DFT results

Q: What does HSE06@PBE give for KZn2BO3Cl2 in R32 (-0.8% biaxial strain in the (0001) plane)?
A: The calculated direct gap E_g,dir is 6.125 eV.